Simulation summary

Task: estimate the PBE+D3(BJ) result for a neutral vacancy on the nitrogen sublattice (V_N) (site 2 of 3) in AlB5N3P3 (Cm) (simulation box of 36 atoms) (remark: doubtful: the moment doesn't fit the electron count, so bands are partly filled on this k-mesh).
Answer: total spin magnetic moment of the cell 0.851 μB and largest local magnetic moment (spin contribution) 0.081 μB

Q: What does GGA-PBE give for a 2D form of CdBr2?
A: The electron affinity is 4.07 eV.